Computed values

formula  symmetry  case  functional  remark  surface formation energy [J/m^2]
hexagonal thallium(III) chloride (0001)  P-62c  -  r2SCAN+rVV10  -  0.3
hexagonal ThIr2H2 (10-10)  P6/mmm  -  r2SCAN+rVV10  -  2.3
β-PbO  Pbcm  (100) surface  optB86b-vdW  -  0.2
ThIrSi3  I4mm  (101) surface  r2SCAN+rVV10  -  1.8
rhombohedral AgBa2O2I (10-14)  R-3m  -  r2SCAN+rVV10  -  0.4
hexagonal AcRh3B2 (10-11)  P6/mmm  -  r2SCAN  -  1.1
tetragonal yttrium oxytelluride (001)  I4/mmm  terminated at a different atomic plane  r2SCAN+rVV10  may be polar  1.8
tetragonal CrBe (001)  P4/mmm  NSP calculation  PBE  -  2.6
C15 ZrV2  Fd-3m  (111) surface  r2SCAN  -  2.0
trigonal Mg2HfNb6O11 (10-10)  P-3m1  terminated at a different atomic plane  r2SCAN  -  1.7
orthorhombic MgH2F4 (110)  Pnnm  -  r2SCAN+rVV10  -  0.2
monoclinic Ba2ZnPN (110)  C2/m  -  r2SCAN+rVV10  -  0.5
Sr2W6P9  P-62m  (0001) surface, another cut  PBE  -  1.5
tetragonal BaSm2PdO5 (101)  P4/mbm  -  r2SCAN  -  1.3
tetragonal CsPt4P3 (001)  P4/mmm  -  r2SCAN+rVV10  -  0.7
K2NiF4-type dicalcium silicate (114)  -  -  r2SCAN  -  1.1
antiperovskite La3SnC (110)  -  -  r2SCAN+rVV10  perhaps lowered by a distortion  1.0
cubic HfSeS (100)  F-43m  -  r2SCAN+rVV10  -  0.7
hexagonal TbNiZn (20-21)  P-62m  NSP calculation  r2SCAN  -  1.3
hexagonal ThPt3Al2 (21-32)  P6/mmm  -  r2SCAN+rVV10  -  1.7
tetragonal Os2Be (112)  I4/mcm  -  PBE  -  3.0
perovskite NaWO3 (100)  -  -  r2SCAN  -  1.2
ilmenite-type CuVO3  R-3  (10-17) surface  r2SCAN+rVV10  -  0.9
cubic Os2ZrAl (331)  Fm-3m  -  r2SCAN  -  2.5
hexagonal potassium antimonide (0001)  -  -  r2SCAN+rVV10  -  0.2
ScTi10As12  P31m  (2-1-11) surface  r2SCAN  perhaps lowered by a distortion  1.2
trigonal ditantalum nitride (20-21)  P-31m  -  r2SCAN  -  3.0
cubic LuAcAg2 (331)  Fm-3m  -  r2SCAN  -  0.9
orthorhombic BaSnS3 (012)  Pnma  -  r2SCAN+rVV10  -  0.6
monoclinic Zn2(BO3)(OH)  P21  (001) facet  r2SCAN+rVV10  -  0.7
tetragonal Cs2PdI2Cl4 (101)  I4/mmm  terminated at a different atomic plane  r2SCAN+rVV10  may be polar  0.3
cubic MgNi2Ga (111)  Fm-3m  NSP calculation  r2SCAN  -  1.6